First-principles data

Task: estimate the r2SCAN+rVV10 result for CuPaN2 [R-3m].
Answer: ΔHf -1.21 eV per atom

Q: What does r2SCAN+rVV10 give for Cs2AgPS4 [P2_1/m]?
A: The ΔHf is -0.92 eV per atom.

Task: estimate the r2SCAN result for PtAu7In2 [Cmmm].
Answer: ΔHf -0.15 eV per atom

Task: estimate the PBE result for YCoIrB2 [F222].
Answer: ΔHf -0.63 eV per atom

Q: What does r2SCAN give for LiLuAu2Cl6 [P-1]?
A: The ΔHf is -1.51 eV per atom.

Task: estimate the r2SCAN result for BiAs2Te3I3 [P31m].
Answer: ΔHf -0.22 eV per atom

Task: estimate the r2SCAN result for Gd2SiS [I4_1/amd].
Answer: ΔHf -1.55 eV per atom

Q: What does r2SCAN give for Cs6HgBiF2 [Fm-3m]?
A: The ΔHf is -1.35 eV per atom.

Task: estimate the r2SCAN result for Be2(BO3)Cl [R-3c].
Answer: ΔHf -2.60 eV per atom

Task: estimate the r2SCAN+rVV10 result for ordered Cs0.2Rb0.8Br [Cmcm].
Answer: ΔHf -1.97 eV per atom

Q: What does r2SCAN+rVV10 give for RbScVF6 [Imma]?
A: The ΔHf is -3.61 eV per atom.

Task: estimate the HSE06+D3 result for BiB3S6 [P6_3/m].
Answer: ΔHf -0.40 eV per atom

Q: What does PBE give for CuS [Pm-3m]?
A: The ΔHf is 0.39 eV per atom.
In the lab, CuS (hexagonal, P63/mmc) shows a formation enthalpy of -53 kJ/mol, or -0.275 eV/atom.

Q: What does r2SCAN give for SmScSb [I4/mmm]?
A: The ΔHf is -1.01 eV per atom.

Task: estimate the r2SCAN+rVV10 result for Ir2Bi7I3 [Cm].
Answer: ΔHf -0.15 eV per atom

Q: What does PBE give for Ag2ScAlO4 [C2/c]?
A: The ΔHf is -2.08 eV per atom.

Q: What does r2SCAN+rVV10 give for PbNiO3 [Pnma]?
A: The ΔHf is -1.14 eV per atom.

Q: What does HSEsol give for Cs3Sr2H7 [I4/mmm]?
A: The ΔHf is -0.41 eV per atom.

Task: estimate the r2SCAN result for Th4Ni3Ir [P2_1/m] (without spin polarization).
Answer: ΔHf -0.56 eV per atom

Q: What does PBE give for Cs2RbYF6 [Fm-3m]?
A: The ΔHf is -3.31 eV per atom.

Task: estimate the r2SCAN+U result for Mn3F10 [P-1].
Answer: ΔHf -2.62 eV per atom

Q: What does r2SCAN give for ScPtGe [Pnma]?
A: The ΔHf is -1.15 eV per atom.

Q: What does HSEsol give for Zn2TeS [I-42d]?
A: The ΔHf is -0.74 eV per atom.

Q: What does PBE give for La3MnI3 [P2_1/m]?
A: The ΔHf is -0.85 eV per atom.